{"compound": "monoclinic hafnium(IV) oxide", "space_group": "P21/c, #14", "system": "substitutional Sc on the Hf site complexed with substitutional Sc on the Hf site, in its lowest form at each charge", "method": "r2SCAN meta-GGA", "remark": "the pair may not be bound; not checked against measurements", "P_min (q = -2, EF at VBM), lowest principal value of the elastic dipole tensor Pij (P > 0 for expansion) [eV]": -1.4, "intermediate principal value of the force dipole tensor (elastic dipole, positive for dilation of the crystal) in the -2 charge state, EF at the valence band top [eV]": -0.2, "largest principal elastic dipole component, q = -2, Fermi level referenced to and set at the VBM (positive sign for lattice dilation) [eV]": 8.2}